| formula | symmetry | case | functional | phonon thermal conductivity in the a direction inside one 100 nm grain [W m⁻¹ K⁻¹] | lattice thermal conductivity along the b axis within a single 100 nm grain [W m⁻¹ K⁻¹] | lattice thermal conductivity along the c axis within a single 100 nm grain [W m⁻¹ K⁻¹] |
|---|---|---|---|---|---|---|
| CoTaTe2 | No. 156 | at 600 K | r²SCAN+rVV10 | 6.5 | 6.5 | 0.52 |
| SrLa2Te4 | No. 122 | at 300 K | r²SCAN+rVV10 | 1.1 | 1.1 | 1.1 |